H interstitial in amorphous In-Sn-Zn-O (In:Sn:Zn = 3:1:2), 145-atom sample no. 6 by HSE06 (relaxed in HSE06) + transition-state theory with r2SCAN prefactors (remark: a learned potential made the glass; the activation energy is too high, to judge by measurements on In-Ga-Zn oxides) → log10 D (cm²/s) at 100 °C, q = +1 -16.1, log10 D (cm²/s) at 200 °C, q = +1 -13.0, log10 D (cm²/s) at 300 °C, q = +1 -10.9, log10 D (cm²/s) at 400 °C, q = +1 -9.5
shorted capacitor of polar (Pca21) Hf0.5Zr0.5O2 (001) on Ti-ended TiN(111) and under Ta-ended TaN(111), 8 cation planes thick, ordered alloy, rock-salt TiN and rock-salt TaN strained to fit the film, abrupt single-domain model, polarization counted from cubic fluorite by LDA on r2SCAN+rVV10 geometries (remark: not checked against measurements; an electrode reconstructed; such voltages were far off in lab checks, mostly with the wrong sign) → (φ$_{n}$^top − φ$_{n}$^bottom)/e at zero displacement field 0.61 V
bixbyite diindium trioxide [Ia$\bar{3}$], substitutional yttrium impurity at the indium site (Y$_{\mathrm{In}}$), C2-symmetric In site, charge +2, no free-carrier scattering, 1e20 defects/cm³ by r2SCAN + T-matrix and Boltzmann transport (remark: this method missed its lab check on dopants that give free carriers) → mean inverse phonon lifetime at 0.5 THz from the defect mass difference alone 0.00079 ns⁻¹, mean inverse phonon lifetime at 1 THz from the defect mass difference alone 0.013 ns⁻¹, mean inverse phonon lifetime at 1.5 THz from the defect mass difference alone 0.066 ns⁻¹, mean inverse phonon lifetime at 2 THz from the defect mass difference alone 0.22 ns⁻¹, mean inverse phonon lifetime at 3 THz from the defect mass difference alone 1.5 ns⁻¹, mean inverse phonon lifetime at 4 THz from the defect mass difference alone 6.0 ns⁻¹
COS adsorbed on Si(111)-(1×1)-H with monolayer H termination of the top Si atoms, coverage 0.87 per nm², intact by r2SCAN+rVV10 → net Bader charge of the adsorbate -0.01 e, VL shift upon adsorption -0.06 eV
aminated monoclinic HfO2(001), with 3.8 bridging NH2 and 3.8 bridging OH per nm², after adding 3.8 HF per nm², one impact of a neutral 50 eV Ar atom, incident along the normal, on a line that passes 0.12 Å from F 0.3 Å above the top and 1.94 Å from Hf 0.8 Å below the top, slab at 0 K, depths below the host's highest atom, negative above it by r2SCAN molecular dynamics (remark: the total energy wasn't well conserved; one trajectory, not a mean) → kinetic energy (KE) of the bombarding particle after 30 fs 3.44 eV, kinetic energy (KE) of the bombarding particle after 61.1 fs 0.55 eV, kinetic energy (KE) of the bombarding particle after 97.1 fs 4.23 eV, kinetic energy (KE) of the bombarding particle after 110.6 fs 4.34 eV, kinetic energy (KE) of the bombarding particle after 124.1 fs 4.34 eV, kinetic energy (KE) of the bombarding particle after 151.1 fs 4.32 eV
SiH$_{3}$Cl* → SiH$_{2}$Cl* + H* on the Si-terminated Mo$_{3}$Si(110) surface with 3.0 CO/nm² preadsorbed, 1.35 nm² cell by RPBE//rev-vdW-DF2 (remark: the top lies below the separated reactants or products) → E$_{a}$ from the adsorbed reactant 0.17 eV, activation barrier for the back reaction starting from separately adsorbed products -0.08 eV, transition-state energy relative to the gas-phase reactant -0.61 eV, change in transition-state energy from the clean surface, with both energies relative to the gas 0.12 eV
splitting of the Si(OH)F-Si bond by NH$_{2}$O⁻ at a (100)-type edge atom of a water-solvated ten-atom silicon cage with dangling bonds saturated by hydrogen, 3 further explicit waters, etchant at 1 mol/L, associative path by PBE0-D3(BJ)/SMD//B3LYP-D4 (remark: this method missed its lab check) → ΔG of the product complex vs. separated reactants (25 °C) -86.2 kJ/mol
amorphous In-Ga-Zn-O (In:Ga:Zn = 3:2:1), O atom (neighbours Zn at 1.95 Å (which has 5 O), In at 2.15 Å (5 O), In at 2.17 Å (5 O), In at 2.22 Å (6 O)), defect-free, quenched sample 8, 1 eV broadening, energy scale calibrated to ZnO's measured peak by r2SCAN with a full core hole (remark: such values missed their lab check; a learned potential made the glass) → X-ray absorption onset E$_{onset}$ at the O K edge (0.25 Mb criterion) 532.07 eV, centre of gravity of the oxygen K-edge X-ray absorption spectrum over 528–548 eV 538.28 eV, photon energy of the 1st of 2 absorption maxima at the oxygen K edge 534.0 eV, E$_{peak}$ (O K-edge XAS, 2nd of 2 peaks) 536.9 eV
borosilicate glass with an atomic ratio B:Si = 4:15 (modeled as Si$_{30}$B$_{8}$O$_{72}$), reaction Si-O + H2 → Si-H + H-O of one molecule with one Si-O bond, at one 1.62 Å bond picked for a low transition state, with the attacked Si bonded to 4 O, and the leaving O to 1 B and 1 Si at an angle of 136° to the bond by r2SCAN+rVV10 (remark: this method missed its lab check on reaction energies; the glass is a bond-switching model) → reaction Gibbs energy at 25 °C and 1 bar partial pressure of each gas 1.42 eV, reaction Gibbs energy at 400 °C and 1 bar partial pressure of each gas 1.89 eV, reaction Gibbs energy at 900 °C and 1 bar partial pressure of each gas 2.52 eV
IrCl(CO)$_{3}$/IrAl(110) adsorption system (Al/Ir-terminated, 3.9 Al/nm² preadsorbed), 1.02 nm² cell by optB88-vdW//rev-vdW-DF2 (remark: the same calculation in rev-vdW-DF2 missed its lab check on clean surfaces; an adsorbed state may be short-lived; it may split as it lands) → binding energy to the surface (negative if bound) -3.00 eV
divanadium nitride [P$\bar{3}$1m], interstitial fluorine atom (F$_{\mathrm{i}}$), under 1 bar each of HF and H2, if no compound forms by RPBE on rescaled r2SCAN geometries (remark: not checked against measurements) → log10 of the fluorine solubility (atoms per host atom) at 100 °C -42.8, log10 of the fluorine solubility (atoms per host atom) at 400 °C -26.1, log10 of the fluorine solubility (atoms per host atom) at 800 °C -18.3
CuAu-I ordered In$_{0.5}$Ga$_{0.5}$As, interstitial hydrogen atom complexed with a substitutional carbon impurity at the arsenic site (H$_{\mathrm{i}}$–C$_{\mathrm{As}}$), In and Ga in alternate (001) planes (the real alloy is mostly random), charge 0, Cs symmetry, local vibrational mode: the 5th highest of 6 by r²SCAN (remark: the structure may be metastable in r2SCAN) → harmonic vibrational frequency 522 cm^-1, harmonic wavenumber with deuterium substituted for the hydrogen atom of the defect 455 cm^-1, harmonic vibrational wavenumber after ¹²C → ¹³C isotopic substitution of the defect's C 505 cm^-1
F/Au(111) with 20.6 F atoms nm⁻² adsorbed on the originally clean surface, reaction HF(g) → F(surface) + 1/2 H2(g), 0.87 nm² cell by r2SCAN+rVV10 (remark: this method missed its lab check; a rebuilt layer, which a real surface needn't reach) → integral reaction energy at this coverage, averaged from zero coverage 1.10 eV
C diffusion along the Σ5 (210)[001] symmetric tilt grain boundary in fcc Ir by r²SCAN (remark: this method missed its lab check) → E$_{a}$ along [001], with any defect formation energy included 0.81 eV, E$_{a}$ along [1$\bar{2}$0], with any defect formation energy included 1.39 eV, activation energy in the easiest direction minus the bulk value -0.73 eV, E$_{a}$,gb(min) − E$_{a}$,bulk + ΔE$_{seg}$ -2.43 eV
WCl$_{5}$(g) + 5 HI(g) = W(s) + (5/2) I2(g) + 5 HCl(g) by r2SCAN+rVV10//rev-vdW-DF2 (remark: this method missed its lab check, putting depositions too far uphill) → ΔE$_{el}$ for the reaction 1.00 eV, ΔG at 200 °C with each gas at 1 bar 0.30 eV, ΔG at 300 °C with each gas at 1 bar 0.14 eV, ΔG at 400 °C with each gas at 1 bar -0.03 eV
reaction Ta((CH3)3CN)(N(CH3)2)2(NH3)* → Ta((CH3)3CN)(N(CH3)2)2(NH2)* + H* on N-terminated ε-TaN(10-11) by rev-vdW-DF2 (remark: this method puts whole depositions too far uphill) → reaction energy relative to isolated adsorbed species, without coadsorbate interactions -1.48 eV
zincblende carborundum, missing silicon atom complexed with a substitutional phosphorus impurity at the silicon site (V$_{\mathrm{Si}}$–P$_{\mathrm{Si}}$), in the lowest form on its migration path by GGA-PBEsol (remark: a rival form or path lies close; not checked against measurements) → algebraically smallest eigenvalue of P$_{ij}$, the elastic dipole tensor, in the 0 charge state (positive if the crystal expands) -33.1 eV, second-largest principal component of the elastic dipole tensor for charge state 0 (positive if the defect expands the lattice) -8.5 eV, elastic dipole tensor, max. principal value (q = 0, > 0 for expansion) 0.8 eV
gaseous Ta(SH)3, name: tris(sulfanyl)tantalum by G0W0@ωB97X-D3(BJ)//ωB97X-D3(BJ) (remark: not checked against measurements; a ground state's spin is unsure) → IE of occupied level 1, numbered from the top with degenerate levels merged 7.5 eV, IE of occupied level 2, numbered from the top with degenerate levels merged 9.9 eV, IE of occupied level 3, numbered from the top with degenerate levels merged 10.7 eV, IE of occupied level 4, numbered from the top with degenerate levels merged 11.7 eV, IE of occupied level 5, numbered from the top with degenerate levels merged 12.3 eV, IE of occupied level 6, numbered from the top with degenerate levels merged 14.5 eV
amorphous In-Ga-Zn-O (In:Ga:Zn = 1:3:6), In atom (bonded to 5 O; 3.49 Å from the defect) at interstitial H (charge -1; as H on metal; nearest metals Zn at 1.7 Å, Zn at 1.7 Å, Ga at 2.9 Å, Zn at 3.1 Å and Ga at 3.4 Å) by r²SCAN (remark: not checked against measurements; a learned potential made the glass; usually not the lowest form at this charge; without the cell's charged background, about 0.2 eV higher per unit of positive charge; with the core hole its sign may differ) → In 1s XPS binding energy shift (initial-state approximation) referenced to the mean of all In sites in the defect-free film -0.56 eV, initial-state contribution to the In 1s binding energy shift, referenced to the same atom with no defect present -0.12 eV
removal of the hexamethyldisilazide ligand from InCl$_{2}$(hmds) in the gas phase, leaving InCl$_{2}$, hmds: bis(trimethylsilyl)amido by PBE0-D3(BJ)//ωB97X-D3(BJ) (remark: not checked against measurements) → 0 K bond dissociation energy 3.18 eV
bare Cu(111), Al atom (in C2H6Al; bonded to 2 C, and to 3 Cu of the surface) of the adsorbed product of the step AlMe3 → AlMe2* + Me*, coverage 1.14 per nm² by PBEsol ΔSCF on r2SCAN+rVV10 geometries (remark: its lab check passed, but had no case like this; its calibration, in a metal, may not carry over; the product may have lower forms) → Al 2p3/2 binding energy (referenced to the Fermi level, calibrated to one measured line) 72.41 eV
SiH$_{2}$Cl$_{2}$/NiSi(111) adsorption system (Ni/Si-terminated, 7.8 Ni/nm² preadsorbed), 1.16 nm² cell by rev-vdW-DF2 (remark: a pose with a barely broken bond is lower; an adsorbed state may be short-lived; it may split as it lands) → shortest interfacial Cl–Ni bond, adsorbate Cl to surface Ni 2.57 angstrom, shortest interfacial Si–Ni bond, adsorbate Si to surface Ni 2.20 angstrom, shortest interfacial H–Ni bond, adsorbate H to surface Ni 1.55 angstrom, longest Cl–Si bond in the adsorbed species 2.16 angstrom, longest Si–H bond in the adsorbed species 1.78 angstrom
α-cristobalite SiO2(101) with 4.9 single silanols per nm², band of the umbrella of CH3 bonded to C (mixed with the wag of CH2 bonded to C and O; 3 modes per cell) at the reacting site after the step O-H* + Hf(OEt)4 → O-Hf(OEt)3* + EtOH, 1.6 nm² cell by r2SCAN+rVV10 (remark: not checked against measurements; the product may have lower forms) → IR band intensity per simulation cell (electric field along the surface normal) 2.3 km/mol
InGaZnO$_{4}$ quenched into the amorphous state at 3 K ps⁻¹, O atom (bonded to 1 In, 1 Ga and 1 Zn; 2.98 Å from the defect) at an O vacancy with one H 3.6 Å away (charge -1; as H on metal; the missing O was bonded to 2 In and 1 Zn; the metals nearest to the vacant site are Zn at 1.4 Å, Ga at 1.5 Å, In at 2.4 Å, Zn at 2.9 Å and Zn at 3.5 Å) by r²SCAN (remark: not checked against measurements; a learned potential made the glass; metals trap two of the electrons, and in HSE06 such forms are almost never as stable as charge +1; without the cell's charged background, about 0.2 eV higher per unit of positive charge; with the core hole its sign may differ) → O 1s XPS binding energy shift (initial-state approximation) referenced to the mean of all O sites in the defect-free film 0.22 eV, initial-state contribution to the O 1s binding energy shift, referenced to the same atom with no defect present 0.22 eV